Calculated properties

formula & symmetry & case & theory & result \\
\hline
Sr$_{2}$CrMoO$_{6}$ & I4/mmm, no. 139 & - & r²SCAN & magnetic moment 0.20 μB/atom \\
EuPd$_{2}$AuSb & P4/nmm, no. 129 & - & r²SCAN & shear modulus 32 GPa; Young's modulus 85 GPa \\
La2CeAs3 & I4/mmm & - & r²SCAN & formation energy -1.81 eV/atom \\
CsAg$_{2}$F$_{5}$ & I4$_{1}$md, no. 109 & - & r²SCAN & largest atomic moment 0.45 μB; magnetisation 0.00 T; lead of parallel spins over the best other order -55 meV per magnetic atom \\
rubidium hexafluorobismuthate (RbBiF$_{6}$) & R$\bar{3}$, no. 148 & - & DD-r2SCANH with spin-orbit coupling & excess of the least direct gap over the band gap by DD-r2SCANH 0.18 eV \\
SiHI$_{2}$F & P2$_{1}$/m, no. 11 & - & r2SCAN+D4 & formation energy -1.03 eV/atom \\
LaICl$_{3}$ & P2$_{1}$/m, no. 11 & - & DD-r2SCANH with spin-orbit coupling & excess of the least direct gap over the band gap by DD-r2SCANH 0.05 eV \\
Li$_{2}$MnOS & Imma, no. 74 & - & HSE06 & calculated band gap 2.79 eV \\
Pb$_{2}$InBr$_{5}$ & I4/mcm, no. 140 & gap: HSE06, wavelength: 589, thickness: 500 & an independent-particle absorption spectrum (r2SCAN+rVV10, shifted to HSE06's gap) & calculated height of the onset of absorption above the band gap 0.12 eV; spread of the onset of absorption between polarisations 0.19 eV; absorption coefficient at 589 nm 0.00 per μm; limiting solar efficiency of a film 500 nm thick 1.7 %; refractive index at 589 nm 2.57; birefringence at 589 nm 0.072 \\
Ca2Ni2GaSi3 & Amm2 & - & r²SCAN & density 4.23 g/cm³; energy above competing phases 33 meV/atom; cohesive energy 4.38 eV/atom; states at Fermi level 0.44 per eV per atom \\
TiNbBe$_{2}$ & Fm$\bar{3}$m, no. 225 & - & GGA-PBE & volume 13.0 Å³/atom \\
CsSr(N$_{3}$)$_{3}$ & C2/c, no. 15 & - & r²SCAN & density 3.15 g/cm³; energy above competing phases 36 meV/atom; cohesive energy 4.36 eV/atom \\